CCHCHCHCC* → CCHCCHCC* + H* on Ru(10-15) by rev-vdW-DF2 (remark: the barrier may be far too high, as the path may not begin at the reactant's lowest pose) -> length of the breaking C-H bond in the transition state 1.76 angstrom, magnitude of the imaginary frequency at the transition state in the rigid-slab approximation 314 cm^-1, Q_ads^TS (Bader, net) -1.60 e, zero-point vibrational energy correction to the forward reaction barrier -0.20 eV